Simulation summary

## bare a-InGaZnO4, surface In atom (bonded to 5 O; 3.6 Å below the adsorbate-free surface's top heavy atom) beside reacted (3-dimethylaminopropyl)dimethylindium (split into C6H15InN (on O) and CH3 (on In)), coverage 0.86 per nm²
PBEsol ΔSCF on r2SCAN+rVV10 geometries results
remark: its lab check passed, but had no case like this; one small patch, and a learned potential made the glass; its calibration, in a metal, may not carry over; other products may be lower
core-level In 3d5/2 binding energy (from the vacuum level of the adsorbate-free surface, calibrated to one measured line): 450.18 eV